When chalcopyrite magnesium silicon phosphide is calculated with DFT (PBEsol), the shear modulus (VRH average) is 31.98 GPa, the VRH Young's modulus is 84.11 GPa, the C11 is 123.9 GPa, the C12 is 54.76 GPa and the C13 is 65.47 GPa.

We ran rVV10 on In2PbCl2Br2 in C2/m and found that its formation energy is -1.09 eV/atom.